First-principles data

| Compound | Space group | System | Method | Remark | Result |
|---|---|---|---|---|---|
| tetragonal Ba16Ag8Sc7GaO32 | I4/mmm, no. 139 | - | r2SCAN meta-GGA | - | atomic volume 17.7 Å³/atom |
| (0001)-oriented hexagonal V2InN surface | P6_3/mmc, no. 194 | - | r2SCAN meta-GGA | - | surface formation energy 1.82 J m-2 |
| (130)-oriented orthorhombic Hf2ZrSnN surface | Cmcm, no. 63 | - | r2SCAN meta-GGA | - | hydrogen adsorption energy calculated with the r²SCAN functional -1.32 eV |
| tetragonal CdZnGe2Sb4 | I-4, no. 82 | - | the study of doping limits (r2SCAN, against HSE06's band edges) | - | E_C − E_F at the n-type doping limit -0.17 eV; E_pin(p-type) − E_VBM -0.24 eV |
| monoclinic BiIn7Ga24O48 | Cm, no. 8 | - | B3LYP | - | atomic volume 12.4 Å³/atom |
| Cu2HgSiTe2S2 | C2 | interstitial F | r2SCAN, against HSE06's band edges | - | position of the defect's donor level below E_CBM 0.67 eV; acceptor level above the VBM 0.34 eV; trap depth of the deepest defect level, relative to the nearest band edge 0.34 eV |
| (20-23)-oriented hexagonal CsK2 surface | P6_3/mmc, no. 194 | - | r2SCAN+rVV10 | perhaps lowered by a distortion | surface formation energy 0.13 J m-2 |
| (10-11)-oriented rhombohedral Mn6Fe7 surface | R-3m, no. 166 | - | r2SCAN meta-GGA | - | WF 4.01 eV |
| In3Se2S2 | R-3m | - | r2SCAN meta-GGA | - | bulk modulus B_0 21 GPa |
| (010)-oriented orthorhombic Ba4PdTaO8 surface | Cmmm, no. 65 | - | r2SCAN meta-GGA | - | ionization potential 2.55 eV |
| Hf6OsBi2 | P-62m | - | r2SCAN meta-GGA | - | shear modulus of elasticity 55 GPa; E 144 GPa |
| padmaite (BiPdSe) | - | - | r2SCAN meta-GGA | - | E_f -0.41 eV atom⁻¹ |